Simulation summary

formula & symmetry & theory & largest local d moment surviving at long times in the paramagnet [μ_B] & largest instantaneous d-electron local moment [μ_B] & quasiparticle mass enhancement \\
\hline
NbCr$_3$C$_4$ (niobium chromium carbide) & Pm$\bar{3}$m, #221 & PBEsol+DMFT & 1.151 & 2.201 & 2.431 \\